DFT results

compound	symmetry	method	remark	result
zinc indium selenide	P-42m, no. 111	PET-OMat-S (machine-learned potential)	-	polycrystalline shear modulus in the Voigt-Reuss-Hill approximation 18.21 GPa; Hill-averaged Young's modulus 46.36 GPa; C11 48.82 GPa; C12 26.43 GPa; C13 27.22 GPa; C33 47.01 GPa
Sc4Ni6Sn3Ge	Pm	MACE-MPA-0 (machine-learned potential)	-	polycrystalline shear modulus in the Voigt-Reuss-Hill approximation 51.17 GPa; Hill-averaged Young's modulus 133.9 GPa; largest normal-mode wavenumber at the simulation cell's Brillouin-zone center 259.4 cm⁻¹; ΔH_mix relative to Sc2Ni3Sn2 (R3m) and Sc2Ni3Ge2 (R3m) 12.69 meV/atom; Hill-averaged Poisson ratio 0.308; v_L (polycrystal) 5.182 km s⁻¹
Y2PtGa2	C2/m, no. 12	PET-OMAD-S (machine-learned potential)	-	polycrystalline shear modulus in the Voigt-Reuss-Hill approximation 31.80 GPa; Hill-averaged Young's modulus 84.96 GPa; Hill-averaged Poisson ratio 0.336; v_L (polycrystal) 3.966 km s⁻¹; transverse wave speed c_T in a polycrystalline solid 1.971 km s⁻¹; Debye characteristic temperature from elastic data 239.5 K
K3Rb2AuO2Te	P-4m2, no. 115	GGA-PBEsol	-	polycrystalline shear modulus in the Voigt-Reuss-Hill approximation 10.83 GPa; Hill-averaged Young's modulus 28.14 GPa; largest normal-mode wavenumber at the simulation cell's Brillouin-zone center 589.4 cm⁻¹; ΔH_mix relative to K5AuO2Te (P4/mmm) and Rb5AuO2Te (P4/mmm) 8.723 meV/atom; Hill-averaged Poisson ratio 0.299; v_L (polycrystal) 3.129 km s⁻¹
Mg2NbPd3	P4/mmm	PET-MAD-S 1.6 (machine-learned potential)	-	polycrystalline shear modulus in the Voigt-Reuss-Hill approximation 44.97 GPa; Hill-averaged Young's modulus 118.8 GPa; C11 161.8 GPa; C12 70.29 GPa; C13 97.66 GPa; C33 136.1 GPa
Ca2Au4AgGa3	P-4m2, no. 115	PET-OMAD-S (machine-learned potential)	-	polycrystalline shear modulus in the Voigt-Reuss-Hill approximation 14.02 GPa; Hill-averaged Young's modulus 39.77 GPa; C11 90.22 GPa; C12 65.75 GPa; C13 81.51 GPa; C33 120.4 GPa
SrNi3	R-3m, no. 166	SevenNet-l3i5 (machine-learned potential)	-	polycrystalline shear modulus in the Voigt-Reuss-Hill approximation 39.72 GPa; Hill-averaged Young's modulus 103.9 GPa; C11 136.7 GPa; C12 62.80 GPa; C13 63.69 GPa; C33 161.1 GPa
Cd4AlGa3As4S4	R3m, no. 160	SevenNet-0 (machine-learned potential)	-	polycrystalline shear modulus in the Voigt-Reuss-Hill approximation 16.54 GPa; Hill-averaged Young's modulus 44.84 GPa; C11 73.70 GPa; C12 34.56 GPa; C13 37.76 GPa; C33 103.2 GPa
TaNbMo2P4	P3m1	MACE-MPA-0 (machine-learned potential)	-	polycrystalline shear modulus in the Voigt-Reuss-Hill approximation 129.3 GPa; Hill-averaged Young's modulus 323.8 GPa; C11 349.1 GPa; C12 135.0 GPa; C13 144.4 GPa; C33 424.7 GPa
PtCo2CuRuAl5	Cm, no. 8	PET-OMat-S (machine-learned potential)	-	polycrystalline shear modulus in the Voigt-Reuss-Hill approximation 68.56 GPa; Hill-averaged Young's modulus 178.4 GPa; largest normal-mode wavenumber at the simulation cell's Brillouin-zone center 384.8 cm⁻¹; ΔH_mix relative to PtCo2Cu2Al5 (C2/m) and PtCo2Ru2Al5 (C2/m) -2.792 meV/atom; Hill-averaged Poisson ratio 0.301; v_L (polycrystal) 5.793 km s⁻¹
Sr6AsP2At3	C2/m, no. 12	BEEF-vdW	-	polycrystalline shear modulus in the Voigt-Reuss-Hill approximation 16.67 GPa; Hill-averaged Young's modulus 41.36 GPa; largest normal-mode wavenumber at the simulation cell's Brillouin-zone center 230.4 cm⁻¹; Hill-averaged Poisson ratio 0.241; v_L (polycrystal) 3.207 km s⁻¹; transverse wave speed c_T in a polycrystalline solid 1.874 km s⁻¹
Y3C	Immm, no. 71	PET-OMAD-S (machine-learned potential)	-	polycrystalline shear modulus in the Voigt-Reuss-Hill approximation 32.37 GPa; Hill-averaged Young's modulus 80.35 GPa; Hill-averaged Poisson ratio 0.241; v_L (polycrystal) 4.497 km s⁻¹; transverse wave speed c_T in a polycrystalline solid 2.626 km s⁻¹; Debye characteristic temperature from elastic data 297.9 K
Ti2CoAl	R3m, no. 160	EAM (force field)	doubtful: it relaxed to a cell whose proportions differ from the given one's by over 8%	polycrystalline shear modulus in the Voigt-Reuss-Hill approximation 36.28 GPa; Hill-averaged Young's modulus 97.00 GPa; C11 171.3 GPa; C12 79.11 GPa; C13 58.89 GPa; C33 158.1 GPa
Zr3GeO8	P-43m, no. 215	rigid-ion Morse (force field)	-	polycrystalline shear modulus in the Voigt-Reuss-Hill approximation 89.04 GPa; Hill-averaged Young's modulus 239.4 GPa; largest normal-mode wavenumber at the simulation cell's Brillouin-zone center 900.8 cm⁻¹; Hill-averaged Poisson ratio 0.344; v_L (polycrystal) 7.913 km s⁻¹; transverse wave speed c_T in a polycrystalline solid 3.855 km s⁻¹
Fe6Co2Pd3Ni	P4mm, no. 99	MACE-MPA-0 (machine-learned potential)	-	polycrystalline shear modulus in the Voigt-Reuss-Hill approximation 65.86 GPa; Hill-averaged Young's modulus 174.5 GPa; C11 249.2 GPa; C12 84.42 GPa; C13 155.8 GPa; C33 212.6 GPa
Ta2MoIr3	Pmc21, no. 26	MACE-MPA-0 (machine-learned potential)	-	polycrystalline shear modulus in the Voigt-Reuss-Hill approximation 110.7 GPa; Hill-averaged Young's modulus 294.5 GPa; largest normal-mode wavenumber at the simulation cell's Brillouin-zone center 180.3 cm⁻¹; ΔH_mix relative to MoIr (Pmma) and TaIr (Pmma) 2.444 meV/atom; Hill-averaged Poisson ratio 0.330; v_L (polycrystal) 4.897 km s⁻¹
NbRh4Al5	P4/mmm, no. 123	PET-MAD-S 1.6 (machine-learned potential)	-	polycrystalline shear modulus in the Voigt-Reuss-Hill approximation 97.33 GPa; Hill-averaged Young's modulus 245.0 GPa; C11 297.3 GPa; C12 96.82 GPa; C13 116.5 GPa; C33 268.1 GPa
Hg2Zn2S3Se	Cm, no. 8	MACE-MPA-0 (machine-learned potential)	-	polycrystalline shear modulus in the Voigt-Reuss-Hill approximation 19.85 GPa; Hill-averaged Young's modulus 53.08 GPa; Hill-averaged Poisson ratio 0.337; v_L (polycrystal) 3.661 km s⁻¹; transverse wave speed c_T in a polycrystalline solid 1.815 km s⁻¹; Debye characteristic temperature from elastic data 209.2 K
FeBiO4	Cmmm	GGA-PBEsol	doubtful	polycrystalline shear modulus in the Voigt-Reuss-Hill approximation 67.06 GPa; Hill-averaged Young's modulus 174.8 GPa; Hill-averaged Poisson ratio 0.304; v_L (polycrystal) 5.564 km s⁻¹; transverse wave speed c_T in a polycrystalline solid 2.954 km s⁻¹; Debye characteristic temperature from elastic data 431.2 K
Hf2Ti2N3	C2/m, no. 12	SevenNet-0 (machine-learned potential)	-	polycrystalline shear modulus in the Voigt-Reuss-Hill approximation 93.47 GPa; Hill-averaged Young's modulus 246.4 GPa; Hill-averaged Poisson ratio 0.318; v_L (polycrystal) 6.032 km s⁻¹; transverse wave speed c_T in a polycrystalline solid 3.115 km s⁻¹; Debye characteristic temperature from elastic data 451.2 K
CsCaHF2	P4/mmm	HISS	-	polycrystalline shear modulus in the Voigt-Reuss-Hill approximation 27.06 GPa; Hill-averaged Young's modulus 66.60 GPa; C11 102.5 GPa; C12 26.22 GPa; C13 17.74 GPa; C33 58.48 GPa
In3GaAsSb3	R3m, no. 160	GGA-PBEsol	-	polycrystalline shear modulus in the Voigt-Reuss-Hill approximation 22.82 GPa; Hill-averaged Young's modulus 58.92 GPa; C11 80.13 GPa; C12 32.18 GPa; C13 27.23 GPa; C33 89.37 GPa
Zr4TiMn7V4	I4mm, no. 107	MACE-MPA-0 (machine-learned potential)	-	polycrystalline shear modulus in the Voigt-Reuss-Hill approximation 40.01 GPa; Hill-averaged Young's modulus 108.2 GPa; largest normal-mode wavenumber at the simulation cell's Brillouin-zone center 234.9 cm⁻¹; ΔH_mix relative to ZrTi2V (P4/mmm) and ZrMn2V (P4/mmm) 24.09 meV/atom; Hill-averaged Poisson ratio 0.353; v_L (polycrystal) 4.934 km s⁻¹
In2Al2Te5S	Cm	MACE-MPA-0+D3(BJ) (machine-learned potential)	-	polycrystalline shear modulus in the Voigt-Reuss-Hill approximation 11.68 GPa; Hill-averaged Young's modulus 30.89 GPa; largest normal-mode wavenumber at the simulation cell's Brillouin-zone center 331.1 cm⁻¹; ΔH_mix relative to InAlS3 (Cmc21) and InAlTe3 (Cmc21) 29.72 meV/atom; Hill-averaged Poisson ratio 0.323